Calculations on Zn4SeS3 (P-43m) with r2SCAN meta-GGA yield a mean lattice thermal conductivity at 300 K of 20.05 W/(m K) and a mean lattice thermal conductivity at 300 K with a single isotope of each element of 21.40 W/(m K).
With PET-OMat-S (machine-learned potential), we obtain for WAu6Sn (No. 123) a bulk modulus of 125 GPa.